With r2SCAN, we obtain for C on Si's site near the interface of SiO2 on the polar faces of 4H-SiC (3.2 Å into the 4H-SiC from interface 1, the Si face, (0001), of 4H-SiC against SiO2) (remark: one site in one model; shallow levels aren't counted) a stable charge across the gap of 4H-SiC of 0.00 e.

Calculations on a C dangling bond (backed by three Si) with N in place of the C near the interface of Al2O3 on 4H-SiC(0001) (1.1 Å into the 4H-SiC from interface 2, the C face, (000-1), of 4H-SiC against Al2O3) with r2SCAN (remark: one site in one model; shallow levels aren't counted) yield a stable charge across the gap of 4H-SiC of 0.00 e.